Computed values

When FeV4S4 (No. 87) is calculated with MACE-MPA-0 (machine-learned potential), the formation energy is -0.78 eV per atom. We ran DFT (r2SCAN) on GaAl3Fe8Cr4 (No. 215) and found that its formation energy is 0.04 eV per atom. When Sc8Te3Se (No. 38) is calculated with rMS-RPBEl (remark: doubtful: it includes the strain energy of another functional's geometry), the formation energy is -0.80 eV per atom. We ran r2SCAN-L on GaZn2Y (No. 194) (remark: doubtful: it includes the strain energy of another functional's geometry) and found that its formation energy is -0.40 eV per atom. When Al3InSb2As2 (No. 1) is calculated with PET-OMat-S (machine-learned potential), the formation energy is -0.24 eV per atom. When Zr5Te6 (No. 164) is calculated with r2SCAN+D3(BJ)-ATM, the formation energy is -1.07 eV per atom. When CaRhNiSi2 (I-4m2) is calculated with MS-B86bl (remark: doubtful: it includes the strain energy of another functional's geometry), the formation energy is -0.71 eV per atom. We ran DFT (r2SCAN) on MnV5Co8Ga2 (Amm2) and found that its formation energy is -0.25 eV per atom. When Fe5Ni6Cu (Cmmm) is calculated with SevenNet-l3i5 (machine-learned potential), the formation energy is -0.06 eV per atom. When a sheet of TaNi2Te3 (P21/m) (1 layer) is calculated with r2SCAN+D3(BJ), the formation energy is -0.28 eV per atom. When Ta2Se3 (No. 11) is calculated with DFT (PBEsol), the formation energy is -0.79 eV per atom. When Pt2Ni3U (No. 44) is calculated with rVV10, the formation energy is -0.41 eV per atom.